DFT results

Calculations on a Bi-on-La substitution in hexagonal lanthana (charge -2, atom: O with 3 La at 2.26 to 2.34 Å, 3.4 Å from the defect) with PBEsol ΔSCF on r2SCAN geometries (remark: such values missed their lab check; metastable, as the same atoms form a lower defect) yield a ΔEB(O 1s) relative to the same site in the perfect lattice of -0.65 eV and an O 1s binding energy minus its site-averaged value in the defect-free lattice of -0.52 eV. Calculations on an O atom (neighbours Ga at 1.83 Å (which has 4 O), Ga at 1.85 Å (4 O), In at 2.53 Å (6 O); 2.79 Å from the defect) at an O vacancy (charge +2; the missing O was bonded to 1 In and 3 Ga; nearest metals Ga at 1.8 Å, Ga at 2.3 Å, In at 2.8 Å, Ga at 3.2 Å and Ga at 3.5 Å) in amorphous indium gallium oxide with an atomic In:Ga ratio of 1:2 with HSE06 ΔSCF on r2SCAN geometries (remark: not checked against measurements; a learned potential made the glass; without the cell's charged background, about 0.2 eV higher per unit of positive charge) yield an O 1s BE shift vs. mean O BE of the defect-free film of -0.20 eV. Calculations on an O atom (neighbours In at 2.05 Å (which has 7 O), In at 2.09 Å (5 O), Ga at 2.11 Å (5 O), In at 2.14 Å (5 O); 2.52 Å from the defect) at interstitial H (charge -1; as H on metal; nearest metals Ga at 1.6 Å, In at 2.1 Å, In at 2.6 Å, In at 3.2 Å and In at 3.5 Å) in amorphous In-Ga oxide (In:Ga = 2:1) with r2SCAN ΔSCF (remark: not checked against measurements; a learned potential made the glass; usually not the lowest form at this charge; without the cell's charged background, about 0.2 eV higher per unit of positive charge) yield an O 1s BE shift vs. mean O BE of the defect-free film of -0.11 eV. With LAK ΔSCF on r2SCAN geometries, we obtain for an O atom (neighbours Ga at 1.82 Å (which has 4 O), Zn at 1.91 Å (4 O), Ga at 1.92 Å (5 O)) in amorphous gallium zinc oxide with an atomic Ga:Zn ratio of 5:1 (pristine structure from quench run 4) (remark: not checked against measurements; a learned potential made the glass) an O 1s BE shift vs. mean O BE of the defect-free film of -0.46 eV. With r2SCAN ΔSCF on HSE06 geometries, we obtain for an O atom (bonded to 3 Al at 1.80 to 1.95 Å; 4.8 Å from the defect's centre; 4.0 Å into the amorphous Al2O3 from the interface at the C face (000-1) of 4H-SiC) at an O vacancy (charge -1; spin moment 1 μB; 1.8 Å into the amorphous Al2O3 from the interface at the C face (000-1) of 4H-SiC) in a stack of Al₂O₃ film on (0001)-oriented 4H-SiC (remark: atoms' shifts narrowly missed their lab check; one small model of the interface; the mean of any spin-split line) a defect-induced shift in the O 1s binding energy of the same atom of -0.19 eV. Calculations on an O atom (in C8H18HfO2; bonded to C and Hf) of the adsorbed product of the step O-H* + O-Hf(OtBu)3* → (O)2Hf(OtBu)2* + tBuOH (earlier: Hf(OtBu)4 binds at O-H and loses OtBu as tBuOH) on (-111)-oriented monoclinic HfO₂ after surface hydroxylation (2.3 × 10¹⁴ terminal and 2.3 × 10¹⁴ bridging OH groups/cm²) (adsorbed at a surface density of 0.76 × 10¹⁴ per cm²) with HSE06 ΔSCF on r2SCAN+rVV10 geometries (remark: not checked against measurements; the product may have lower forms) yield a core-level O 1s binding-energy shift (relative to O bonded to C and Hf in gaseous Hf(OtBu)4) of -0.17 eV. Calculations on an O atom (in C2H4O2; bonded to H and C) of reacted acetic acid (inserted into a surface Si-Si bond) on bare Si(111), with adatoms and rest atoms (2×2) (coverage 0.65 per nm²) with r2SCAN ΔSCF on r2SCAN+rVV10 geometries (remark: not checked against measurements; the real surface's full reconstruction is left out; other products may be lower) yield an O 1s core-level shift (CLS) from the O with H and C as bonded neighbors in an isolated AcOH molecule of -3.49 eV, a ΔEB^IS(O 1s) with respect to O bound to H and C in gaseous AcOH of -0.79 eV and a final-state (core-hole screening) contribution to ΔEB(O 1s), ref. O bonded to H and C in gaseous AcOH of -2.70 eV. Calculations on an O atom (bonded to 1 Si at 1.60 Å and 1 In at 2.15 Å with an angle of 130°; 4.0 Å from the defect's centre; 0.5 Å into the amorphous SiO2 from the interface) at an O vacancy with 2 N in place of 2 O beside it (charge 0; 1.3 Å into the amorphous InGaZnO4 from the interface) in a stack of SiO₂ on InGaZnO₄ (both amorphous, model 2) with PBEsol ΔSCF on HSE06 geometries (remark: atoms' shifts narrowly missed their lab check; one small model of the interface; includes a wider rearrangement of the stack; atoms move off their sites; includes this model's interface dipole) yield an O 1s XPS peak shift toward higher binding energy from the average position inside the amorphous InGaZnO₄ before the defect is introduced of 0.64 eV, an O 1s initial-state shift with respect to the average binding energy in the interior of the amorphous InGaZnO₄ without the defect of -0.08 eV and a core-hole relaxation contribution to the O 1s chemical shift vs. the defect-free a-InGaZnO₄ interior average of 0.72 eV.